First-principles data

Within hybrid DFT (HSE06), Be2PtS3 (P-4m2) is found to have an enthalpy of formation of -0.98 eV atom⁻¹.